{"compound": "Al8Fe5", "space_group": "I-43m, No. 217", "system": "Mo_Al center (12-fold site), 1/16 substitution", "method": "DFT-PBEsol", "substitution energy [eV]": 1.63}
{"compound": "S2Te4Zr3", "space_group": "P3m1, No. 156", "system": "Nb_Zr center (site 2 of 3), 1/12 substitution", "method": "HSE06+D3(BJ)", "remark": "doubtful", "substitution energy [eV]": 1.73}
{"compound": "B4Ta3", "space_group": "Immm, No. 71", "system": "O_B center (9-fold site), 1/20 substitution", "method": "SevenNet-l3i5 (machine-learned potential)", "substitution energy [eV]": 0.49}
{"compound": "PtCuTe4", "space_group": "P2/m", "system": "Ag substituting for Cu, 1 in 8", "method": "DFT-r2SCAN", "substitution energy [eV]": 0.08}
{"compound": "trisodium bismuthide", "space_group": "P-3c1, No. 165", "system": "Ge_Bi center, 1/6 substitution", "method": "SCAN+rVV10", "remark": "doubtful: it includes the strain energy of another functional's geometry", "substitution energy [eV]": 1.82}
{"compound": "barium orthothiosilicate", "space_group": "Ama2, No. 40", "system": "Al_Si center, 1/4 substitution", "method": "BLYP", "remark": "doubtful: it includes the strain energy of another functional's geometry", "substitution energy [eV]": 0.15}
{"compound": "GePd2", "space_group": "P31m, No. 157", "system": "Pt_Ge center (site 2 of 2), 1/9 substitution", "method": "DFT-HSE06", "remark": "doubtful", "substitution energy [eV]": 2.21}
{"compound": "Ag3Te4V", "space_group": "P-43m, No. 215", "system": "Se_Te center, 1/16 substitution", "method": "r²SCAN+SOC", "remark": "doubtful: it includes the strain energy of another functional's geometry", "substitution energy [eV]": -0.40}